DFT results

* formation of Hhfac* and OH* from hfac* and H2O* on Ir(100), Hhfac: hexafluoroacetylacetone (enol), hfac: hexafluoroacetylacetonate: harmonic transition-state theory on r2SCAN+rVV10//rev-vdW-DF2 (remark: the same calculation in rev-vdW-DF2 missed its lab check on barriers) log10 of the backward rate constant in s⁻¹ (300 °C, per site at unit coverages) 8.5
* Si2H6* → SiH3SiH2* + H* on Br-precovered, Si-terminated TaSi2(10-12) (7.9 Br/nm²), 1.53 nm² cell: harmonic transition-state theory on rev-vdW-DF2 (remark: this method missed its lab check on clean surfaces' barriers; the surface itself rearranges; an adsorbed state may be short-lived; the layer has a lower arrangement that the search missed; the saddle has no imaginary mode on a rigid slab; the layer rearranges into a higher form than its reference, and a lower one may exist; may include a further rebuilding of the surface; DFT didn't follow the whole path) log10 of the backward rate constant in s⁻¹ (300 °C, per site at unit coverages) 8.7
* SiH2Cl2(ads) → SiHCl2(ads) + H(ads) on iPr-amd-precovered (1.3 nm⁻²) Co/Si-terminated CoSi(100), 1.56 nm² cell, iPr-amd: N,N'-diisopropylacetamidinate: harmonic transition-state theory on optB88-vdW//rev-vdW-DF2 (remark: the same calculation in rev-vdW-DF2 missed its lab check on clean surfaces' barriers) log10 of the backward rate constant in s⁻¹ (300 °C, per site at unit coverages) 10.2, log10 of the reaction probability per collision from the gas (300 °C, if the layer doesn't block it) 0.0
* reaction Si3H8* → SiH3SiH2* + SiH3* on Si-terminated PtSi(011) (axes b < a < c) precovered with 4.4 PF3 per nm², 1.58 nm² cell: harmonic transition-state theory on rev-vdW-DF2 (remark: this method missed its lab check on clean surfaces' barriers; the surface itself rearranges; the layer rearranges into a higher form than its reference, and a lower one may exist; an adsorbed state may be short-lived; the layer rearranges into a lower form than its reference; the layer has a lower arrangement that the search missed; the search may have missed a lower arrangement of the layer; only an estimate, as no saddle converged; may be too fast, as any rise to the separated fragments isn't counted) log10 of the backward rate constant in s⁻¹ (300 °C, per site at unit coverages) 5.7